First-principles data

1. zirconium rhodium boride (Zr2Rh6B) in Fm-3m: DFT-r2SCAN optical dielectric constant (real part, 633 nm) 11, imaginary part of the dielectric function at 633 nm 22
2. IrZn3 intermetallic in Pmmn: DFT-r2SCAN optical dielectric constant (real part, 633 nm) -0.37, imaginary part of the dielectric function at 633 nm 24